optPBE-vdW run on ScInCrF6 in C2, monoclinic, neutral fluorine interstitial (F(i)), 27-site supercell, all Δμ = 0 relative to the elemental phases (remark: doubtful: it includes the strain energy of another functional's geometry) finished: formation energy = -3.72 eV
HSE06 run on ordered Ga0.375Al0.625P0.125As0.875 in Pm, monoclinic, neutral vacant aluminum site (Va(Al)) (site 2 of 5), 32-site supercell, all Δμ = 0 relative to the elemental phases (remark: doubtful: it includes the strain energy of another functional's geometry) finished: formation energy = 5.42 eV
PET-MAD-S 1.6 (machine-learned potential) run on Hf2SiAsTe2, neutral hafnium-on-tellurium antisite defect (Hf(Te)) in a sheet, 54-site supercell, all Δμ = 0 relative to the elemental phases finished: formation energy = 5.00 eV
optB88-vdW run on MgRhSi2 in Cmcm, neutral N interstitial, 32-atom cell, from the pure elements (remark: doubtful: it includes the strain energy of another functional's geometry) finished: formation energy = -0.28 eV
AM05 run on ordered Hf2.5Zr0.5N2O3 in Cm, monoclinic, neutral vacant hafnium site (Va(Hf)) (site 4 of 5), 32-site supercell, all Δμ = 0 relative to the elemental phases (remark: doubtful: it includes the strain energy of another functional's geometry) finished: formation energy = 13.63 eV
MACE-MPA-0 (machine-learned potential) run on WMo3Se7Te in Pm, neutral H interstitial, 24-atom cell, from the pure elements (remark: doubtful: it includes the strain energy of another functional's geometry) finished: formation energy = 0.68 eV
r2SCAN+rVV10 run on Sc2TiNi9 in P4/mmm, tetragonal, neutral nickel-on-titanium antisite defect (Ni(Ti)), 48-site supercell, all Δμ = 0 relative to the elemental phases (remark: doubtful: it includes the strain energy of another functional's geometry) finished: formation energy = 2.43 eV
HSE06 run on ZrMo2Se4Te2, neutral vacant molybdenum site (Va(Mo)) (next to 3 Se and 3 Te) in a sheet, 27-site supercell, all Δμ = 0 relative to the elemental phases (remark: doubtful: it includes the strain energy of another functional's geometry) finished: formation energy = 3.47 eV
PET-OMat-S (machine-learned potential) run on TiWMoAl in F-43m, cubic, neutral titanium-on-aluminum antisite defect (Ti(Al)), 32-site supercell, all Δμ = 0 relative to the elemental phases finished: formation energy = -0.14 eV
r2SCAN+rVV10 run on Sc3Cu4Si4 in C2/m, monoclinic, neutral vacant copper site (Va(Cu)), 33-site supercell, all Δμ = 0 relative to the elemental phases finished: formation energy = 1.48 eV
r2SCAN+rVV10 run on La3NiAl5 in P31m, neutral Al vacancy (6-fold site), 27-atom cell, from the pure elements finished: formation energy = 1.85 eV
r2SCAN run on La3CrAl3Ge2 in P31m, trigonal, neutral chromium-on-aluminum antisite defect (Cr(Al)), 27-site supercell, all Δμ = 0 relative to the elemental phases (remark: doubtful) finished: formation energy = 1.23 eV
LDA run on ordered Cd0.8Hg0.2Se0.2Te0.8 in Cm, monoclinic, neutral vacant tellurium site (Va(Te)) (next to 4 Cd), 30-site supercell, all Δμ = 0 relative to the elemental phases (remark: doubtful: it includes the strain energy of another functional's geometry) finished: formation energy = 3.04 eV
r2SCAN run on LaRhSn5 in P4/mmm, tetragonal, neutral rhodium-on-lanthanum antisite defect (Rh(La)), 28-site supercell, all Δμ = 0 relative to the elemental phases finished: formation energy = 2.40 eV
LDA run on RbMgBiCl6 in P312, trigonal, neutral vacant chlorine site (Va(Cl)), 27-site supercell, all Δμ = 0 relative to the elemental phases (remark: doubtful: it includes the strain energy of another functional's geometry) finished: formation energy = 3.65 eV
r2SCAN+D3(BJ) run on In5Bi2Te in Fmm2, orthorhombic, neutral vacant tellurium site (Va(Te)), 32-site supercell, all Δμ = 0 relative to the elemental phases finished: formation energy = 1.79 eV
r2SCAN run on MgPb3S4 in C2/m, neutral Mg interstitial, 48-atom cell, from the pure elements (remark: doubtful) finished: formation energy = 0.91 eV
r2SCAN run on Ag2Cu7 in C2/m, neutral N interstitial, 27-atom cell, Ag-rich finished: formation energy = 1.62 eV
PBEsol run on VW3CN3 in P3m1, trigonal, neutral nitrogen interstitial (N(i)), 32-site supercell, all Δμ = 0 relative to the elemental phases finished: formation energy = 3.49 eV
BEEF-vdW run on AgHg2GaSe4 in I-42m, tetragonal, neutral gallium interstitial (Ga(i)), 32-site supercell, all Δμ = 0 relative to the elemental phases (remark: doubtful: it includes the strain energy of another functional's geometry) finished: formation energy = 1.38 eV
PBEsol run on Ti3Te in Pm-3n, neutral Te-on-Ti antisite, 32-atom cell, Ti-rich finished: formation energy = 2.21 eV
WC run on HfNiAl5 in P4/mmm, tetragonal, neutral interstitial hydrogen (H(i)), 28-site supercell, all Δμ = 0 relative to the elemental phases (remark: doubtful: it includes the strain energy of another functional's geometry) finished: formation energy = 0.08 eV
SCAN+rVV10 run on Hf2TaMoSi2 in Pmn21, orthorhombic, neutral vacant hafnium site (Va(Hf)) (9-fold site), 24-site supercell, all Δμ = 0 relative to the elemental phases (remark: doubtful: it includes the strain energy of another functional's geometry) finished: formation energy = 5.21 eV
PBEsol run on CaCu2Zn9 in P6/mmm, hexagonal, neutral vacant copper site (Va(Cu)), 36-site supercell, all Δμ = 0 relative to the elemental phases finished: formation energy = 0.79 eV